DFT results

We ran r2SCAN on orthorhombic RuWN (Imma, No. 74) and found that its D_calc is 14.15 g/cm3, its mean nearest-neighbour distance is 2.073 Å, its a is 4.114 Å, its b is 4.236 Å, its unit-cell parameter c is 8.055 Å and its avg. NN distance at the Ru site (3 neighbors) is 2.113 Å.